Computed values

Calculations on the etch step (*O)Si(CH3)3 + HF(g) + NH3(g) → *OH + NH3(g) + SiF(CH3)3(g) (HF breaking the last Si-O back bond, with NH3 as the proton's relay) on SiO2(101) (α-cristobalite) with a trimethylsilyl (TMS) coverage of 2.4 nm⁻², bound through O, and an OH coverage of 2.4 nm⁻² (surface area of 1.63 nm² per cell) with transition-state theory on r2SCAN+rVV10 (remark: this method missed its lab check on barriers) yield a log10(k/s⁻¹) from the adsorbed state at 25 °C of -8.0, a log10(k/s⁻¹) from the adsorbed state at 250 °C of 0.7 and a log10(k/s⁻¹) from the adsorbed state at 600 °C of 5.4.